We ran LAK on r2SCAN geometries on a Ga atom (bonded to 4 O; 2.46 Å from the defect) at interstitial H (charge +1; as a hydroxyl; nearest metals Zn at 2.4 Å, Ga at 2.5 Å, Zn at 2.7 Å, Zn at 3.3 Å and Zn at 3.3 Å) in reduced-density amorphous InGaZnO4 (ρ = 4.75 g cm⁻³) (remark: such values missed their lab check; a learned potential made the glass; includes a lasting rearrangement of the glass) and found that its quadrupole coupling C_Q of ⁷¹Ga is 20.6 MHz.